Simulation summary

1. the reaction CH3OH* → CH3* + OH* on Rh(111) precovered with 11.9 F per nm², 1.01 nm² cell: rev-vdW-DF2 C-O bond length in the transition state (breaking bond) 2.41 Å, magnitude of the imaginary frequency at the transition state in the rigid-slab approximation 351 cm⁻¹, net adsorbate charge at the transition state from Bader analysis 0.23 e, ZPE(TS) − ZPE(reactant state) -0.14 eV
2. HCOOH* dissociation into HCO* and OH* on Ru(10-15) with 5.9 preadsorbed C2H5 per nm², 1.35 nm² cell: rev-vdW-DF2 (remark: the layer has a lower arrangement that the search missed; the barrier may be too high, as the path starts above the reactants' lowest state; the layer rearranges into a higher form than its reference, and a lower one may exist; the search may have missed a lower arrangement of the layer) C-O bond length in the transition state (breaking bond) 1.61 Å, magnitude of the imaginary frequency at the transition state in the rigid-slab approximation 74 cm⁻¹, net adsorbate charge at the transition state from Bader analysis -0.75 e, ZPE(TS) − ZPE(reactant state) -0.03 eV
3. HCOOH* dissociation into HCO* and OH* on Mo(321) with 1.2 preadsorbed C6H6 per nm², 1.67 nm² cell: rev-vdW-DF2 C-O bond length in the transition state (breaking bond) 1.90 Å, magnitude of the imaginary frequency at the transition state in the rigid-slab approximation 353 cm⁻¹, net adsorbate charge at the transition state from Bader analysis -1.20 e, ZPE(TS) − ZPE(reactant state) -0.06 eV